Simulation summary

| Compound | Symmetry | Theory | Remark | Cs2PbSnBr6–Cs2PbSnCl6 mixing energy (P4/mmm endmembers as reference) [meV/atom] |
|---|---|---|---|---|
| Cs2PbSnBr3Cl3 | #65 | PBE | doubtful: the cell and its end members may not have kept one structure | 2.684 |
| Cs2PbSnBr5Cl | #38 | PBE | doubtful: the cell and its end members may not have kept one structure | 1.060 |